Simulation summary

Formula  Symmetry  Theory  Theoretical min. direct gap [eV]
Ag1 In1 Mg2 Se4  Cm  DFT (r2SCAN)  0.603